Formula  Space group  Case  Functional  Computed Eg [eV]  measured
Yb6NbO12  R-3  constrained to the Y6NbO12 lattice  r2SCAN  0.00  -
Ti2Si3  P63/mmc  -  HSE06  0.00  -
AcZn2PN4  I-42m  +2.25% (100) biaxial strain  PBEsol  1.30  -
BaB2ZrS3O3  P1  -  HSE06  3.37  -
KHg2InSe4  I222  -  HSE06  2.27  -
GeO2  Ibam  -  DD-PBE0+SOC  7.22  GeO2 (rutile, P42/mnm): optical gap 5.35 eV (direct-allowed transition)
SrSiAs2  I-42d  -  rSCAN  1.16  -
Cd2HgZn3Te6  P3m1  -  ωB97X  5.28  -